{"compound": "monoclinic HfO₂", "space_group": "P2₁/c", "system": "complex formed by substitutional carbon on the oxygen site and substitutional lanthanum on the hafnium site, charge -2, spin 1/2, on the O site with 4 Hf at a mean 2.20 Å, about C1 symmetry, nucleus: Hf with 6 O at 2.09 to 2.26 Å and 1 C at 2.20 Å, 2.2 Å from the atom with the most spin", "method": "r²SCAN on HSE06 geometries", "∫(ρ↑ − ρ↓) dV over the atom's Voronoi cell [electrons]": 0.011}
{"compound": "hydroxylated cubic bixbyite In₂O₃(111) with 3.4 bridging OH groups per nm²", "system": "reaction O-H* + In(EtCp) → O-In* + EtCpH (first ligand exchange), 1.78 nm² supercell", "method": "RPBE//r²SCAN+rVV10", "remark": "not checked against measurements", "energy of the separated products relative to the separated reactants [eV]": 0.32, "energy change from the separated reactants to the separated products, at the energetically preferred site found [eV]": -0.10, "E(adsorbed products) − E(separated reactants), before desorption [eV]": 0.80, "energy of desorption of the gaseous product [eV]": -0.48}
{"compound": "SiH2CH3 adsorbed on Si-terminated C54-TiSi2(111) precovered with 3.9 (Cp) per nm²", "system": "supercell area of 1.82 nm²", "method": "rev-vdW-DF2", "remark": "the layer has a lower arrangement that the search missed", "shortest Si_ads–Si_surf distance [Å]": 2.30, "shortest Si-Ti distance (adsorbate Si, surface Ti) [Å]": 2.93, "shortest H-Ti distance (adsorbate H, surface Ti) [Å]": 1.98, "internal C-H bond length of the adsorbate [Å]": 1.10, "internal C-Si bond length of the adsorbate [Å]": 1.89, "d_max(Si-H) within the adsorbate [Å]": 1.57}
{"compound": "In-doped wurtzite ZnO with In on 8.33% of cation sites and charge-compensating vacancies on 4.17% of cation sites", "system": "single-domain, fully relaxed Zn₄₂In₄O₄₈ supercell, one special quasi-random structure", "method": "LDA", "remark": "not checked against measurements", "stress-form piezoelectric constant (e33) [C/m²]": 2.10, "stress-form piezoelectric constant (e31) [C/m²]": -0.55, "stress-form piezoelectric constant (e15) [C/m²]": -0.47, "substrate-clamped piezoelectric coefficient (e31,f) [C/m²]": -1.84}
{"compound": "otherwise H-covered Ge(110)", "system": "band of the Ge-H stretch of GeH bonded to three Ge (2 modes per cell) beside the reacting site before the step B2H6(g) → BH3* + BH3(g) (at two bonded surface atoms (bare Ge and bare Ge)), 1.4 nm² cell", "method": "r²SCAN+rVV10", "remark": "not checked against measurements", "IR intensity per cell with the field normal to the surface [km/mol]": 32}
{"compound": "hydroxylated α-Al2O3(0001), with 15.3 bridging OH per nm²", "system": "band of the Al-O stretch of OH bonded to two Al (3 modes per cell) at the reacting site after the step O-H* + HfBr4 → O-HfBr3* + HBr, 1.4 nm² cell", "method": "PBEsol", "remark": "not checked against measurements; the product may have lower forms; less sure, as it couples to atoms that were held; rough, from few k-points", "IR band intensity per simulation cell (sum over both field directions parallel to the surface) [km/mol]": 500}
{"compound": "a shorted capacitor of tetragonal (P4mm) PbTiO3 (001) on SrO-ended SrRuO3(001) and under Pd(001)", "system": "17 cation planes thick, ending in TiO2, cubic perovskite SrRuO3 and fcc Pd strained to fit the film, abrupt single-domain model, at the top electrode", "method": "spin-polarized r²SCAN+rVV10 on geometries relaxed without spin", "remark": "the same calculation in r2SCAN+rVV10 missed its lab check; sensitive to spin; a band edge is near the Fermi level in r2SCAN+rVV10, so carriers may spill into the film; carriers spilled into the film in r2SCAN+rVV10, so barriers and fields reflect a pinned band edge, not the interface; includes any change in the interface's bonding", "n-type SBH difference between polarization states (away from minus toward the electrode) [eV]": 1.02}
{"compound": "bimolecular gas-phase exchange Nb(C₂H₅)F₄ + Zn(C₂H₅)₂ → Nb(C₂H₅)₂F₃ + Zn(C₂H₅)F", "method": "ωB97X-D3(BJ)", "bond length r(Nb–F) (reactant 1, reacting bond) [Å]": 1.85, "Mayer's bond order for the reacting niobium-fluorine bond in the first-listed reactant": 0.94, "atomic charge of Nb in the first reactant from Hirshfeld population analysis [e]": 1.04, "reacting Zn-C bond distance in reactant 2 [Å]": 1.96, "Mayer's bond order for the reacting zinc-carbon bond in the second-listed reactant": 0.97, "net atomic charge of Zn in the second reactant from Hirshfeld analysis [e]": 0.48}
{"compound": "Zn2SnO4 (P4122) with Hf on 3.12% of the Zn sites (7.7×10²⁰ cm⁻³)", "system": "periodic array of neutral dopants, site beside 6 O, at the undoped r2SCAN lattice, no spin-orbit coupling", "method": "r2SCAN", "remark": "not checked against measurements", "no. of mobile electrons per dopant atom": 2}
{"compound": "trisilylamine adsorbed on chlorinated rutile TiO2(110), with 2.6 terminal Cl and 2.6 bridging Cl per nm²", "system": "adsorbed without dissociation, 0.87/nm²", "method": "r²SCAN+rVV10", "remark": "at best metastable, as a reacted form is lower in r2SCAN+rVV10", "shortest adsorbate–surface H–Ti distance [Å]": 2.15, "largest change in silicon-hydrogen bond length on adsorption [Å]": 0.027, "largest change in silicon-nitrogen bond length on adsorption [Å]": 0.018}
{"compound": "Ta adatom on single-layer 1T-ZrS₂", "method": "PBEsol", "remark": "the same calculation in r2SCAN+rVV10 missed its lab check on barriers", "Ea for hopping along the fast-diffusion direction [eV]": 1.022}
{"compound": "bare Ta(110)", "system": "ordered monolayer of the amine C8H19N (R-NH2 → RNH2*, R = octyl), 3.72 molecules per nm², 2 per cell", "method": "rev-vdW-DF2", "remark": "not checked against measurements", "per-molecule reaction energy ΔEr (from the uncoated surface and gaseous reactant, ΔEr < 0 favorable) [eV]": -1.63, "reaction energy per unit area relative to the uncoated surface and gas-phase molecules (negative = favorable) [eV/nm²]": -6.1, "work function of the bare surface [eV]": 4.99}
{"compound": "bare Si(111) reconstructed 2×2 with adatoms and rest atoms", "system": "Al atom (in C2H6Al; bonded to 2 C, and to 2 Si of the surface) of reacted AlMe3 (split into C2H6Al (on Si) and CH3 (on Si)), surface concentration Γ = 0.65 nm⁻²", "method": "r²SCAN+rVV10", "remark": "the real surface's full reconstruction is left out; other products may be lower", "r(Al-C) [Å]": 1.97, "shortest Al(adsorbate)–Si(surface) bond length [Å]": 2.60, "length of the longest bond from aluminum to surface silicon [Å]": 2.70, "z coordinate relative to the highest non-hydrogen atom of the slab without adsorbate [Å]": 1.0}
{"compound": "reaction Rh(EtCp)(CO)2* → Rh(CO)2* + (EtCp)* on Rh(111) precovered with 10.2 H per nm²", "system": "supercell area of 1.57 nm²", "method": "rev-vdW-DF2", "remark": "this method missed its lab check on clean surfaces' barriers; DFT didn't follow the whole path", "activation barrier relative to the adsorbed reactant [eV]": 0.78, "transition-state energy relative to the gas-phase reactant [eV]": -2.33, "transition-state destabilisation relative to the clean surface, both energies referenced to the gas (positive = less stable) [eV]": 0.71}
{"compound": "interstitial Cl in a-InGaZnO₄ at a reduced density of 4.75 g/cm³", "system": "Fermi level at the conduction band edge, relative to ½Cl₂", "method": "r2SCAN", "remark": "a learned potential made the glass; not checked against measurements", "standard deviation of the defect formation energy across sites (q = -1) [eV]": 0.25}
{"compound": "dissociation step *CHC(O)CCO → *CHC(C)O + *CO on the (100) facet of Ir", "method": "harmonic transition-state theory on RPBE//rev-vdW-DF2", "lg(k_fwd/s⁻¹) at 200 °C": 9.1, "lg(k_fwd/s⁻¹) at 300 °C": 9.8, "lg(k_fwd/s⁻¹) at 400 °C": 10.4, "log10 of the reverse rate constant in s⁻¹ at 300 °C, per site at unit coverages": 0.7}
{"compound": "CO₂(ads) → CO(ads) + O(ads) over CO-precovered (6.6 per nm²) Al/Co-terminated CoAl(110)", "system": "supercell area of 0.91 nm²", "method": "RPBE//rev-vdW-DF2", "remark": "the layer rearranges into a higher form than its reference, and a lower one may exist; any barrier to entering the layer is left out", "transition-state energy relative to the gas-phase reactant [eV]": 0.73}
{"compound": "wurtzite Al0.67Sc0.33N with Ca on 8.33% of the cation sites and Hf on 8.33% of the cation sites", "system": "stress-free, one quasi-random Al24Sc16Hf4Ca4N48 cell, lowest unconstrained path found for polarization reversal in 48 formula units", "method": "HSE06 on r²SCAN+rVV10 geometries", "computed electronic band gap (at the transition state) [eV]": 2.6}
{"compound": "H₃O⁺-assisted cleavage of the Si-Si bond in the silicon model cluster Si(SiH₃)(OH)₂-SiH₃ by HF in water", "system": "microsolvated by 3 additional H2O, c(preassociated etchant) = 1 mol/L, associative path", "method": "ωB97M-V/C-PCM//B3LYP-D4", "remark": "this method missed its lab check", "Gibbs energy change ΔG for forming the prereaction complex from the separated reactants at 25 °C [kJ mol⁻¹]": 14.8}
{"compound": "a shorted capacitor of polar (Pca21) ZrO2 (001) between RhAl(110) electrodes", "system": "8 cation planes thick, CsCl-type RhAl strained to fit the film, abrupt single-domain model, polarization counted from cubic fluorite", "method": "TASK on r²SCAN+rVV10 geometries", "remark": "the same calculation in r2SCAN+rVV10 missed its lab check; includes any change in the interface's bonding", "n-type SBH difference between polarization states (away from minus toward the electrode) [eV]": -0.58}
{"compound": "ordered In₀.₂₅Al₀.₇₅P", "space_group": "P4̄3m", "system": "interstitial nickel atom, alloy with ordered site occupancies", "method": "HSE06", "remark": "a lower state may be missing; less sure for a partly filled d or f shell; a charge may not be stable; the host's gap may be too narrow; this method missed its lab check", "E(2+/+) - E_VBM [eV]": 0.02, "E_CBM - E(2+/+) [eV]": 2.38}
{"compound": "wurtzite GaN", "space_group": "P6₃mc", "system": "interstitial iron atom, q = +1, 3 unpaired spins", "method": "HSE06", "Fe–N distance to the 3 nearest N neighbors [Å]": 2.10, "radial force constant kr between Fe and each of its 3 nearest N neighbours [eV/Å²]": 6.5, "Fe–Ga distance to the 3 nearest Ga neighbors [Å]": 2.28, "radial force constant kr between Fe and each of its 3 nearest Ga neighbours [eV/Å²]": 9.5, "d(Fe–N) for the 4th–6th nearest N atoms [Å]": 2.49, "Fe–N stretching force constant for the 4th to 6th nearest N atoms [eV/Å²]": 1.1}
{"compound": "monoclinic HfO2(010) between W(110) electrodes", "system": "W atom (bonded to 1 O at 2.31 Å and 10 W at 2.58 to 3.25 Å; bonded to the added O; 2.2 Å into the electrode from the electrode's outer plane) at interstitial O (2.5 Å into the electrode from the electrode's outer plane) in a stack", "method": "r2SCAN", "remark": "one small model of the interface", "Bader atomic charge QB(W) in the electronic ground state [e]": 0.16}
{"compound": "Si on Hf's site near the interface of Hf0.5Zr0.5O2/SiO2 on Si(001)", "system": "O-coordinated site (CN = 6) in a-Hf₀.₅Zr₀.₅O₂, d = 0.9 Å from interface 2, the first SiO₂/Hf₀.₅Zr₀.₅O₂ junction", "method": "HSE06", "remark": "one site in one model", "total spin magnetization in charge state -1 [Bohr magnetons]": 1, "shortest interatomic distance from the Si atom to a bonded neighbour, O, charge state -1 [Å]": 1.650, "IAO charge of the Si atom, charge state -1 [e]": 1.70, "max. Hirshfeld spin per atom (Zr, q = -1) [Bohr magnetons]": 0.43}
{"compound": "diffusion of the pair of substitutional S and a vacancy on Co sites along the coincidence interface of Si-terminated CoSi2(111) with β-Si3N4(0001)", "system": "matched at 4:1 surface cells, rotated by 0°, Si3N4 strained by -1.2% and -1.2%", "method": "PBEsol", "remark": "the same calculation in r2SCAN missed its lab check; an idealized interface; may depend on the cell's width; depends on the coverage, as the cell is narrow", "defect segregation energy with respect to bulk CoSi₂ (negative = bound) [eV]": -0.70}
{"compound": "amorphous In-Ga-O with In:Ga = 2:1", "system": "O atom (neighbours Ga at 1.95 Å (which has 6 O), Ga at 1.96 Å (5 O), In at 2.14 Å (6 O), Ga at 2.27 Å (5 O)), undefected host, quenched structure no. 2, broadening width 1 eV, energies corrected to reproduce the experimental peak in ZnO", "method": "LAK with a full core hole on r²SCAN geometries", "remark": "such values missed their lab check; a learned potential made the glass", "oxygen K-edge XAS onset (0.25 Mb cross-section threshold) [eV]": 531.90, "centroid energy of the O K-edge absorption spectrum between 528 and 548 eV [eV]": 538.93, "position of the 1st of 2 absorption peaks at the O K edge [eV]": 534.8, "O K-edge XAS peak position (peak 2 of 2) [eV]": 540.7}
{"compound": "HfSiO4", "space_group": "I41/amd", "system": "Pb on Si's site", "method": "G₀W₀@r²SCAN + r²SCAN relaxation energies", "remark": "spin-orbit coupling matters here, and is left out; a charge may not be stable; the host's gap may be too narrow; not converged with the cell's size; not checked against measurements", "E(0/-) - E_VBM [eV]": 4.59, "E(-/2-) - E_VBM [eV]": 4.55}
{"compound": "C", "space_group": "Fd3̄m", "system": "substitutional oxygen atom, overall spin moment 1 μB when the defect charge is -1, 0 μB when it is -2", "method": "DD-r²SCAN", "remark": "such values missed their lab check", "photoluminescence linewidth at 0 K for recombination of a valence-band hole with the defect in charge state -2 [eV]": 0.13}
{"compound": "amorphous In-Zn-O with In:Zn = 2:1", "system": "Zn atom (bonded to 4 O at 1.93 to 2.03 Å) (the lower in coupling of 2 such), quenched sample no. 4, free of defects", "method": "r²SCAN with semicore states", "remark": "such values missed their lab check; a learned potential made the glass", "⁶⁷Zn quadrupole coupling constant (C_Q) [MHz]": -15.0}
{"compound": "anatase TiO₂ supercell of 16 formula units with 1 Bi substituting for Ti and 1 F for O", "system": "space group P1, fully optimized lattice, most stable atomic arrangement found, axes referred to ideal anatase with a ≤ b", "method": "PBEsol on r²SCAN+rVV10 geometries", "remark": "not checked against measurements; functionals give different space groups", "average titanium Born charge along a [e]": 6.30, "site-averaged b-axis Born effective charge of titanium [e]": 6.44, "average Born effective charge of Ti along the c axis [e]": 5.63, "average bismuth Born charge along a [e]": 4.22, "site-averaged b-axis Born effective charge of bismuth [e]": 5.41, "average Born effective charge of Bi along the c axis [e]": 5.05}
{"compound": "amorphous In-Ga-O with In:Ga = 1:1", "system": "O atom (bonded to 2 In and 2 Ga; 2.96 Å from the defect) at interstitial H (charge -1; as H on metal; nearest metals In at 1.8 Å, In at 2.2 Å, In at 2.5 Å, Ga at 3.0 Å and Ga at 3.2 Å)", "method": "HSE06 on r²SCAN geometries", "remark": "such values missed their lab check; a learned potential made the glass; usually not the lowest form at this charge", "¹⁷O C_Q [MHz]": 3.00}
{"compound": "the gas-phase dissociative electron attachment e⁻ + Mg(OH)(acac) → Mg(acac) + OH⁻", "system": "acac: acetylacetonato", "method": "B2GP-PLYP-D3(BJ)//ωB97X-D3(BJ)", "remark": "not checked against measurements", "reaction threshold energy from thermochemistry at 0 K [eV]": 3.14}